First-principles data

Crystal & Space group & System & Method & Energy of formation [eV/atom] & lab value \\
\hline
TaCuS$_3$ & Pnma, no. 62 & - & HSE06 & -0.89 & - \\
cadmium hexacyanoosmate(II) & P$\bar{3}$1m, no. 162 & - & r2SCAN & 0.10 & - \\
phenacite (beryllium silicate) & - & - & r2SCAN & -3.01 & formation enthalpy = -2144.3 kJ/mol (298 K) \\
Cu3ZnS8 & R-3 & - & r2SCAN+rVV10 & -0.28 & - \\
Ba3O(CO4) & C2/c & - & r2SCAN & -2.54 & - \\
Mn$_3$W$_2$B$_5$ & Amm2, no. 38 & - & r2SCAN & -0.43 & - \\
Ce4B2N5 & C2/m & - & PBE & -1.38 & - \\
Co3Ni & P63/mmc & - & PBE & -0.03 & - \\
Tl3BaInTe3 & Fmm2 & - & r2SCAN+rVV10 & -0.74 & - \\
Cu$_3$KTe$_2$ & C2/m, no. 12 & - & r2SCAN & -0.40 & - \\
NaMn2F5 & Cmcm & - & r2SCAN+U & -2.93 & - \\
K2PdI2Br4 & C2/m & - & r2SCAN+rVV10 & -1.02 & - \\
ReF4 & C2/m & no spin & r2SCAN & -2.27 & - \\
CuY$_2$Ge$_6$ & Amm2, no. 38 & - & r2SCAN & -0.44 & - \\
ordered Cs$_{0.5}$Li$_{0.5}$Cl & P$\bar{4}$m2, no. 115 & - & r2SCAN+rVV10 & -2.21 & - \\
BaFe2O4 & C2 & - & r2SCAN+U & -2.15 & - \\
WCrO$_3$ & R$\bar{3}$, no. 148 & - & r2SCAN+U & -1.98 & - \\
FeTiP & P$\bar{6}$2m, no. 189 & - & r2SCAN & -1.00 & - \\
YPd2Sn & Fm-3m & - & r2SCAN & -0.89 & - \\
MgMnAl2O6 & R3 & - & r2SCAN+U & -2.85 & - \\
TcAl$_4$ZnS$_8$ & Pmn2$_1$, no. 31 & - & r2SCAN+rVV10 & -1.08 & - \\
Rb2AgTaS4 & Fddd & - & HSE06 & -1.14 & - \\
Ni$_4$ThSi & Cmmm, no. 65 & - & r2SCAN & -0.60 & - \\
CrFeO$_4$Br & Imm2, no. 44 & - & r2SCAN+U+rVV10 & -1.35 & - \\
SnInBa & P6$_3$/mmc, no. 194 & - & r2SCAN & -0.70 & - \\
Co$_5$Sc & P6/mmm, no. 191 & - & PBE & -0.11 & - \\
Y2CoCu & Fm-3m & - & PBE & -0.18 & - \\
IrPS & Pmn21 & - & r2SCAN & -0.85 & - \\
RhTeBr & P3m1, no. 156 & - & r2SCAN+rVV10 & -0.53 & - \\
Zr$_2$CuS$_4$ & Fd$\bar{3}$m, no. 227 & - & r2SCAN & -1.55 & - \\
CsHfO₃Rb & P2₁/m & - & r2SCAN & -2.70 & - \\
4H-silicon carbide & - & - & r2SCANh & -0.32 & formation enthalpy = -66.6 kJ/mol (4H) \\